Ga₃In₃PAs₅ (Cm, #8), Al_Ga (site 2 of 3), 1 in every 9 substituted; GW (G₀W₀@r2SCAN); calculated largest spacing between adjacent energy levels near the Fermi level 0.839 eV; calculated gap between the highest occupied and lowest unoccupied levels 0.839 eV
NpB12 (Fm-3m), (001) surface, 11.1 Å film; PBEsol (remark: doubtful); highest spin moment of any atom 2.849 μB
La2H5 (I41/amd), (110) surface, 7.8 Å film; HISS (remark: doubtful: it includes the strain energy of another functional's geometry); surface energy per unit area 0.87 J/m2
Co₂B (I4/mcm, #140), Mn_Co, 1 in every 16 substituted; PBEsol; density of electronic states g(E) within roughly 0.4 eV on either side of the Fermi level 1.031 states/eV per atom; spin polarisation near the Fermi level -39.61 %; total spin moment m_s of the cell 15.29 μB; highest spin moment of any atom 2.027 μB
InAu₄ (I4/m, #87), (100) surface plane, t_film = 6.6 Å; HSE06 (remark: doubtful); density of electronic states g(E) within roughly 0.2 eV on either side of the Fermi level 0.194 states/eV per atom
Ba2Sr2PbTe5 (Amm2); HSE06; density 5.437 g cm⁻³; nearest-neighbor distance averaged over all atoms 3.354 Å; lattice parameter a 6.816 Å; unit-cell parameter b 6.816 Å; cell length c 34.06 Å; average distance between Sr and its 6 nearest neighbours 3.401 Å
Co₈V (I4/mmm, #139); PBEsol (remark: doubtful); bulk modulus 237 GPa
Co₃Si (I4/mcm, #140), (101) surface plane, t_film = 6.0 Å; HSEsol; calculated E_g 0.00 eV [experiment: bulk Co3Si (phase not stated): band gap 0 eV (metallic, no gap)]
Ag₃Pt₂Sc₃ (P6̄2m, #189), (101̄0) surface plane, t_film = 12.5 Å; PBEsol; calculated E_g 0.00 eV
Mg12In3Ga (P4/mmm), neutral In-on-Mg antisite (site 3 of 5), 32-atom cell, from the pure elements; TM (remark: doubtful: it includes the strain energy of another functional's geometry); energy of formation -0.07 eV
Co₃Mn (I4/mmm, #139), (100) surface plane, t_film = 5.2 Å; HSEsol (remark: doubtful); E_vac − E_F 4.11 eV
RhLa₄ (I4₁/amd, #141), Ca_La, 1 in every 24 substituted; r2SCAN; lattice parameter a 8.895 Å; cell length c 8.779 Å; average distance from the dopant atom to the nearest neighboring atom 2.889 Å; per-atom volume change ΔV/V_0 0.183 %
Sc2Ir3Zn (P-3m1), (11-20) surface, 13.3 Å film; BLYP; surface energy per unit area 1.65 J/m2
ZnRh₅ (P4/mmm, #123), (101) surface plane, t_film = 7.8 Å; HSE06 (remark: doubtful: it includes the strain energy of another functional's geometry); surface energy per unit area 2.24 J/m2
VZr₂N₂ (C2/m, #12), (001) surface plane, t_film = 11.0 Å; PBEsol; surface energy per unit area 2.64 J/m2
AgPt (P4/nmm, #129), (110) surface plane, t_film = 3.9 Å; PBEsol; surface energy per unit area 1.78 J/m2
TaKO₃ (Cmmm, #65), v_K×, 30-atom supercell, referenced to the pure elements; MACE-MPA-0+D3(BJ) (machine-learned potential); energy of formation 3.33 eV
YBa₂S₃ (P3̄m1, #164), (101̄0) surface plane, t_film = 14.4 Å; PBEsol; E_vac − E_F 2.45 eV
Cd3Zn2S3Se2 (Imm2), (100) surface, 8.1 Å film; HSE06; calculated E_g 2.50 eV
skippenite (Bi2Se2Te) (R-3m), Zn substituting for Bi, 1 in 14; HSE06+D3(BJ); calculated gap between the highest occupied and lowest unoccupied levels 0.000 eV
FeKFr₂F₆ (Fm3̄m, #225); PBEsol; lattice parameter a 9.083 Å
rutile TiO₂, (001) surface plane, t_film = 7.4 Å; PBEsol; surface energy per unit area 1.78 J/m2 [experiment: TiO2 (rutile, P42/mnm): mean surface energy 2.2 J/m² (calorimetry)]
Al₃Co₂Nb (P4/mmm, #123), Zn_Al (8-fold site), 1 in every 12 substituted; PET-OMAD-S (machine-learned potential); substitution energy 1.05 eV
Sc2Rh6B (Fm-3m), (111) surface, 13.7 Å film; PBEsol; surface energy per unit area 2.42 J/m2
W7Cr6 (R-3m), (10-11) surface, 4.1 Å film; HSE06; calculated E_g 0.00 eV
Ga₆Ag₈InCdSr₄ (I4̄2m, #121); OFR2 (remark: doubtful: it includes the strain energy of another functional's geometry); mixing energy relative to Sr₂InAg₄Ga₃ and Sr₂CdAg₄Ga₃ in the P4̄m2 structure 1.643 meV atom⁻¹
Pt2PdAl (Fmmm), neutral Pd-on-Pt antisite (12-fold site), 32-atom cell; optB88-vdW; density of electronic states g(E) within roughly 0.4 eV on either side of the Fermi level 0.559 states/eV per atom
Sr₄GeSeI₂ (P2/m, #10); B3LYP; calculated largest spacing between adjacent energy levels near the Fermi level 1.142 eV; calculated gap between the highest occupied and lowest unoccupied levels 1.142 eV
GaAu₂Mg (P6₃/mmc, #194), In_Ga, 1 in every 8 substituted; HSE06; density of electronic states g(E) within roughly 0.4 eV on either side of the Fermi level 0.188 states/eV per atom
RhSr₃N₃ (P6₃/m, #176), (0001) surface plane, t_film = 7.9 Å; HSE06; calculated E_g 0.00 eV
Al₂Ga₆P₃As₅ (Pm, #6), As_Al× (site 1 of 2), 32-atom supercell, referenced to the pure elements; PBEsol; energy of formation 2.41 eV
CuP4 (P21/c), (010) surface, 7.3 Å film; HISS (remark: doubtful: it includes the strain energy of another functional's geometry); surface energy per unit area 0.67 J/m2